Computed values

HSE06 on r²SCAN geometries predicts that an In atom (bonded to 5 O; 3.47 Å from the defect) at interstitial H (charge -1; as a hydroxyl; nearest metals Zn at 2.4 Å, Zn at 2.4 Å, Ga at 2.6 Å, In at 2.9 Å and In at 3.5 Å) in amorphous InGaZnO4 of low density (5.24 g/cm³) (remark: such values missed their lab check, which had only other elements; a learned potential made the glass; it may ionize in a larger cell; metals trap two of the electrons, and in HSE06 such forms are almost never as stable as charge +1) has a ¹¹⁵In nuclear quadrupole coupling constant (C_Q) of -431 MHz.